Computed values

According to PBEsol ΔSCF on r2SCAN geometries, an Y dopant on a Si site in zinc blende SiGe (F-43m) (an ordered alloy, charge +1, atom: Y with 4 Ge at 2.70 to 2.86 Å and 4 Si at 3.41 to 3.42 Å, part of the defect) (remark: such values missed their lab check, which had only other elements; one k-point can split like atoms by about 0.3 eV) has an Y 3d core-level binding energy shift relative to substitutional Y on the Si site in charge state -1 of 0.36 eV.